Calculated properties

1. TaNbBC (#63): GGA-PBEsol theoretical band gap Eg 0.00 eV
2. HfAs2(210) (#62): r²SCAN (remark: on (210), with the saddle 0.32 eV below the gas) r2SCAN NH3(g) dissociative chemisorption barrier 0.00 eV
3. Li2WO4·H2O (#33): r²SCAN net magnetic moment μ 0.00 Bohr magnetons per atom
4. ThAuIn(100) (#216): r²SCAN surface energy γ 1.31 J m-2
5. La7Pt20B8(118) (#139): r²SCAN surface energy γ 1.31 J m-2
6. Ni16VSi7O32 (#215): r2SCAN+U FM stabilisation energy against the most favourable competing order -11 meV per magnetic atom
7. CrGeO5 (#7): r2SCAN+rVV10 K0 84 GPa
8. MgNb3Ru4 (#139), V(Nb)×: r2SCAN with the RPA's correction V_Nb formation energy (RPA-corrected) 2.29 eV
9. Sc4GaN3 (#194): r²SCAN net magnetic moment μ 0.00 Bohr magnetons per atom
10. ZnPSe2S(10-2) (#2): r²SCAN surface energy γ 0.12 J m-2
11. (H3O)3Cd3(HCl)3I6ClF2(001) (#8): r2SCAN+rVV10 surface energy γ 0.06 J m-2
12. Ba2TiTaO6 (#225): r²SCAN (remark: the magnetic order is undecided) net magnetic moment μ 0.07 Bohr magnetons per atom
13. Ba2GaTaO6 (#225): evGW0 from r2SCAN lowest direct quasiparticle bandgap at the evGW₀ level 6.22 eV
14. LiInHfZrS6 (#5): r2SCAN+rVV10 ΔHf -1.49 eV atom⁻¹
15. Sr3IrO6 (#148): HSE theoretical band gap Eg 2.14 eV
16. Ti3AgAu2Al3 (#63): r²SCAN calculated density 8.15 g/cm3, cohesive energy Ec 4.26 eV atom⁻¹, total density of states (TDOS) at EF 0.577 per eV per atom